Simulation summary

| crystal | system | functional | remark | result |
|---|---|---|---|---|
| an O vacancy near the interface of amorphous SiO2 on β-Ga2O3(-201) | 1.3 Å into the amorphous SiO2 from interface 2, at a site bonded to 2 Si | r2SCAN | one site in one model; a metastable level in HSE06; the same calculation in HSE06 missed its lab check | transition level above valence band of β-Ga2O3 (+2/+1) 2.84 eV; transition level above valence band of β-Ga2O3 (+1/0) 2.00 eV |
| O_i near the interface between amorphous Al2O3 and β-Ga2O3(-201) | 0.7 Å into the β-Ga2O3 from interface 1, bonded to 3 Ga at charge +1, bonded to 3 Ga at charge -2 | r2SCAN | one site in one model; the defect moves or rebonds away from this site; not converged with the cell's size; its depth differs with its charge; the same calculation in HSE06 missed its lab check | transition level above valence band of β-Ga2O3 (0/-2) 2.31 eV |